Computed values

| formula | space group | theory | magnetization M [μ_B/atom] |
|---|---|---|---|
| Mn3FeAl6 | Amm2, orthorhombic | DFT (PBEsol) | 0.44 |